Simulation summary

[the study of doping limits (r2SCAN, against HSE06's band edges)] Ge3Mg2O8 (C2/m): n-type doping limit below the conduction-band bottom = 0.81 eV, p-type doping limit above the valence-band top = 1.71 eV
[the study of doping limits (r2SCAN, against HSE06's band edges)] yttrium tungstate (Y2W3O12) (C2/c): n-type doping limit below the conduction-band bottom = 0.54 eV, p-type doping limit above the valence-band top = 2.30 eV
[the study of doping limits (r2SCAN, against HSE06's band edges)] zinc-blende gallium(III) arsenide (F-43m): n-type doping limit below the conduction-band bottom = -0.34 eV, p-type doping limit above the valence-band top = -0.92 eV, lower doping limit = -0.92 eV
[the study of doping limits (r2SCAN+rVV10, against HSE06's band edges)] CsSe3TmZn (Cmcm): n-type doping limit below the conduction-band bottom = 0.61 eV, p-type doping limit above the valence-band top = -0.33 eV, higher doping limit = 0.61 eV
[the study of doping limits (r2SCAN, against HSE06's band edges)] wurtzite-derived MoN4Zn3: n-type doping limit below the conduction-band bottom = 0.04 eV, p-type doping limit above the valence-band top = 0.96 eV, lower doping limit = 0.04 eV
[the study of doping limits (r2SCAN+rVV10, against HSE06's band edges)] Pb2ZrSe4 (Pbam): n-type doping limit below the conduction-band bottom = 0.056 eV
[the study of doping limits (r2SCAN+rVV10, against HSE06's band edges)] Ba4S11Sb4 (Pnnm): n-type doping limit below the conduction-band bottom = 0.918 eV
[the study of doping limits (r2SCAN+rVV10, against HSE06's band edges)] As2STe2 (R-3m): n-type doping limit below the conduction-band bottom = 0.45 eV, p-type doping limit above the valence-band top = 0.18 eV, lower doping limit = 0.18 eV